Calculated properties

When Mo2OsTe4 in P-1, triclinic is calculated with r2SCAN+rVV10, the shear modulus G is 28 GPa and the E is 71 GPa.